DFT results

r2SCAN+U gives Na4TlCu3F12 (#204) a density of states at the Fermi level of 0.76 per eV per atom.
r2SCAN gives LaPd3P2 (#12) a density of states at the Fermi level of 0.42 per eV per atom.
r2SCAN gives LaZr3 (#123) a density of states at the Fermi level of 1.29 per eV per atom.
r2SCAN predicts that CoSn2 (C2/m) has a density of states at the Fermi level of 0.60 per eV per atom.
r2SCAN predicts that Sc2RuAg (#225) has a density of states at the Fermi level of 0.56 per eV per atom.
r2SCAN predicts that MgOs3B4 (Cmcm) has a density of states at the Fermi level of 0.29 per eV per atom.
r2SCAN predicts that BaMnIrP2 (#119) has a density of states at the Fermi level of 0.29 per eV per atom.
r2SCAN predicts that PdPt4Cu (#123) has a density of states at the Fermi level of 1.42 per eV per atom.
r2SCAN predicts that Ag2Au3 (#2) has a density of states at the Fermi level of 0.25 per eV per atom.
r2SCAN gives Ti6CP2 (#189) a density of states at the Fermi level of 0.42 per eV per atom.
r2SCAN predicts that YTi2Rh3 (#123) has a density of states at the Fermi level of 0.62 per eV per atom.
r2SCAN predicts that Y2Ir3PdGa4 (#115) has a density of states at the Fermi level of 0.46 per eV per atom.
r2SCAN gives BaRh2Sn (#194) a density of states at the Fermi level of 0.64 per eV per atom.
r2SCAN predicts that Y2NiRh3Ge4 (#115) has a density of states at the Fermi level of 0.55 per eV per atom.
r2SCAN gives W4Mo (#87) a density of states at the Fermi level of 0.41 per eV per atom.
r2SCAN predicts that Sr4AgN (#14) has a density of states at the Fermi level of 0.51 per eV per atom.
r2SCAN predicts that Y2Sc4Ga3N3 (C2/c) has a density of states at the Fermi level of 0.21 per eV per atom.
r2SCAN+rVV10 gives CsZnSbTe3 (#63) a density of states at the Fermi level of 0.032 per eV per atom.
r2SCAN predicts that Ti6CuAl5 (#65) has a density of states at the Fermi level of 0.38 per eV per atom.
r2SCAN gives Heusler ScAu2Al a density of states at the Fermi level of 0.44 per eV per atom.
r2SCAN gives Zr6GaSb2 (P-62m) a density of states at the Fermi level of 0.30 per eV per atom.
r2SCAN gives PdGa2Sn (#11) a density of states at the Fermi level of 0.35 per eV per atom.
r2SCAN predicts that CaZnIn2 (Cmcm) has a density of states at the Fermi level of 0.32 per eV per atom.
r2SCAN gives NiRhCu4 (P4/mmm) a density of states at the Fermi level of 0.63 per eV per atom.
r2SCAN gives TaNbPt2 (#65) a density of states at the Fermi level of 0.54 per eV per atom.
r2SCAN gives Ru (ruthenium) (#166) a density of states at the Fermi level of 0.82 per eV per atom.
r2SCAN predicts that SrNiSn (#12) has a density of states at the Fermi level of 0.61 per eV per atom.
r2SCAN+U predicts that Ni3O4 (#12) has a density of states at the Fermi level of 0.033 per eV per atom.
r2SCAN gives La2PdPtAu (#11) a density of states at the Fermi level of 0.64 per eV per atom.
r2SCAN gives Ca6Ni2Ag (#71) a density of states at the Fermi level of 0.67 per eV per atom.
r2SCAN predicts that FeNiPt2 (I4/mmm) has a density of states at the Fermi level of 0.85 per eV per atom.
r2SCAN predicts that YbPtIn2 (#63) has a density of states at the Fermi level of 0.75 per eV per atom.